formula; case; theory; remark; result
clean (100)-oriented TiN surface; "reaction [C2H5S]* + Ru(tmm)(CO)3 → [C2H5S]Ru(tmm)(CO)2* + CO (Ru(tmm)(CO)3 = tricarbonyl(trimethylenemethane)ruthenium) at a full inhibitor layer of diethyl sulfide (bound by Et2S → C2H5S* + C2H5*; 2.2 per nm²), 1.78 nm² periodic slab, gas held at 10 Pa"; transition-state theory on r2SCAN+rVV10; "not checked against measurements; other bonds change too; the separated products may be too high; with estimated vibrations"; "Arrhenius activation energy of desorption of the gaseous product (250 °C) 0.39 eV; log10 of the prefactor of desorption of the gaseous product in s⁻¹ (250 °C) 15.8; log10 of the rate constant of desorption of the gaseous product in s⁻¹ (250 °C) 12.0"
hydroxylated m-HfO₂(1̄11) (2.3 terminal OH/nm², 2.3 bridging OH/nm²); reaction HfCp(NMe2)3 → Hf(C5H5)(NMe2)2* + NMe2* (HfCp(NMe2)3 = (cyclopentadienyl)tris(dimethylamido)hafnium), 1.31 nm² periodic slab, gas held at 10 Pa; transition-state theory on HSE06-D3(BJ)//r2SCAN+rVV10; "r2SCAN+rVV10 missed its lab check on sticking probabilities; the product can fall back, so it assumes a further step that takes 1 s; with estimated vibrations"; "log10 of the net rate per site in s⁻¹, ignoring competing reactions (150 °C) 4.1; log10 of the net rate per site in s⁻¹, ignoring competing reactions (250 °C) 4.0; log10 of the net rate per site in s⁻¹, ignoring competing reactions (350 °C) 2.4; log10 of the net rate per site in s⁻¹, ignoring competing reactions (450 °C) -0.4"